[VF(OH)(H2O)4]⁺ dissolved in water, octahedrally coordinated, triplet spin state
functional: ωB97M-V/SMD//B3LYP-D4 with no outer waters
Wiberg bond order from V to F: 0.60
Wiberg bond order from V to hydroxide: 0.84
lowest Wiberg bond order from V to water: 0.25
highest Wiberg bond order from V to water: 0.29